Computed values

## amorphous InGaZnO4 (cooled at 3 K/ps), Zn atom (neighbours O at 1.92, 1.93 and 2.12 Å; H at 1.63 Å; nearest metal Ga at 3.03 Å; 1.63 Å from the defect) at interstitial H (charge -1; as H on metal; nearest metals Zn at 1.6 Å, In at 1.8 Å, In at 3.4 Å, In at 3.4 Å and Zn at 3.4 Å)
r²SCAN results
remark: such values missed their lab check; a learned potential made the glass; usually not the lowest form at this charge; includes a lasting rearrangement of the glass
quadrupole coupling C_Q of ⁶⁷Zn: 23.7 MHz
field-gradient asymmetry η: 0.85